First-principles data

rhombohedral Mg2Hg2TeSe3 (space group R3m) by GGA-PBEsol → cell length a 4.365 Å, cell parameter along the c axis 42.26 Å
monoclinic Al2GeSiO7 (space group Cm), (010) facet, slab thickness = 11.8 Å by revPBE (remark: doubtful: it includes the strain energy of another functional's geometry) → E_surf 1.3 J/m^2
monoclinic InGaPAs (space group Cm), (010) facet, slab thickness = 10.3 Å by HSE06@PBE → E_vac − E_CBM 3.8 eV
fcc Co, (110) facet, slab thickness = 12.2 Å by GGA-PBE (remark: doubtful) → average nearest-neighbor distance 2.380 Å, distance between the top and bottom atomic planes of the slab 10.76 Å, minimum nearest-neighbour distance 2.339 Å
orthorhombic NiGe (space group Pnma), (010) facet, slab thickness = 3.5 Å by GGA-PBE → D(E) averaged from about 0.4 eV below to about 0.4 eV above EF 0.667 states/eV per atom
Ag10NiPdSn4 (space group Fmm2) by GGA-PBEsol → atomic volume 17 Å^3/atom
monoclinic Bi3SbSeTe5 (space group Cm), atomically thin sheet, 1 layer thick by DFT-LDA → electron band mass 0.09 mₑ
tetragonal Sr2RuSnO6 (space group I4/m) by DFT-LDA (remark: not the ground state) → ΔEf -2.3 eV/atom
HgZnTe2 (space group R3m), Au substituting for Zn, 1 in 7 by GGA-PBEsol → ΔE_sub 1.1 eV
As2Se3, sheet by GGA-PBE → ΔEf -0.1 eV/atom
thenardite (Na2SO4) by GGA-PBE (remark: doubtful) → hole eff. mass (directional harmonic avg.) 4.907 mₑ
tetragonal ordered Ge2.5Si0.5N4 (space group I-4), neutral H in an interstitial position, supercell of 28 atoms by DFT-LDA → maximum displacement of a host atom from its unrelaxed position 0.116 Å
orthorhombic PtNiSi2 (space group Pmc21), (010) facet, slab thickness = 11.7 Å by PET-OMat-S (machine-learned potential) → E_surf 1.8 J/m^2
tetragonal Ca2SnHfO6 (space group P4mm) by GGA-PBE → ΔEf -2.7 eV/atom
YSc (space group P-6m2), neutral Y-on-Sc antisite, under -2.4% of biaxial strain in the (0001) plane, 36-atom cell, Y-rich by GGA-PBEsol → energy of formation 0.1 eV
triclinic Ge3Si3SeN7 (space group P1), middle impurity pair by MACE-MPA-0 (machine-learned potential) → pairwise interaction energy ΔE_int (positive = repulsive) -1.561 eV
YNi, (001)-oriented film, about 11 Å thick, with chromium in place of the outermost nickel by GGA-PBEsol → magnetization M 0.5 Bohr magnetons per atom
monoclinic NiCdSb4 (space group P21/c), (001) facet, slab thickness = 9.9 Å by GGA-PBE (remark: doubtful) → D(E) averaged from about 0.2 eV below to about 0.2 eV above EF 0.488 states/eV per atom
rhombohedral NaLaOSe (space group R3m), (11-20) facet, slab thickness = 12.0 Å by MACE-MPA-0 (machine-learned potential) → E_surf 0.5 J/m^2
Ag2CdHgAs2S6 (space group P1) by GGA-PBEsol → ΔEf -0.2 eV/atom
cubic Li4ClF3 (space group Pm-3m) by GGA-PBEsol → atomic volume 11 Å^3/atom
Zn3S2Se (space group P3m1), (11-20) surface, 5.8 Å film by GGA-PBEsol → E_vac − E_CBM 3.7 eV
cubic Ba2ZrTiO6 (space group Fm-3m) by PW91 → atomic volume 14 Å^3/atom
tetragonal BaLi2GeS4 (space group I-42m), (100) facet, slab thickness = 10.0 Å by r²SCAN+D3(BJ) → calculated bandgap energy 2.7 eV [experiment: bulk BaLi2GeS4 (tetragonal, I-42m): band gap = 3.66 eV]
rhombohedral Al2O3 (space group R3m), neutral Al vacancy (6-fold site), supercell of 35 atoms by AM05 → total spin magnetic moment of the cell 2.992 Bohr magnetons, largest atomic spin magnetic moment 0.496 Bohr magnetons
InAl2GaAs3Sb (space group Cm) by HSE (remark: doubtful: it includes the strain energy of another functional's geometry) → enthalpy of mixing ΔH_mix from the Cm end members InGa3As3Sb and InAl3As3Sb 4.147 meV/atom
trigonal MgCd3Zn4Se8 (space group P3m1) by revPBE+D3(BJ) (remark: doubtful: it includes the strain energy of another functional's geometry) → ΔEf -0.6 eV/atom
orthorhombic SnSi5 (space group Imm2), (010) facet, d_slab = 5.9 Å, hydrogen termination by PET-OMat-S (machine-learned potential) → surface energy γ relative to the bulk crystal and gas-phase H2 0.080 J/m^2
rhombohedral PtTe (space group R-3m), (11-20) facet, slab thickness = 7.9 Å by GGA-PBEsol → D(E) averaged from about 0.2 eV below to about 0.2 eV above EF 0.505 states/eV per atom
orthorhombic Sb2Se3 (space group Pnma), atomically thin sheet, 4L by HSE06@PBE → calculated bandgap energy 1.2 eV [experiment: bulk Sb2Se3 (Pnma): band gap = 1.2 eV (300 K)]
ε-Fe, (0001) facet, slab thickness = 7.7 Å by GGA-PBEsol (remark: doubtful) → D(E) averaged from about 0.2 eV below to about 0.2 eV above EF 1.661 states/eV per atom
γ-Nb4N3, substitutional S on the N site (site 1 of 2), 1-in-15 replacement by MACE-MPA-0 (machine-learned potential) → ΔE_sub 2.2 eV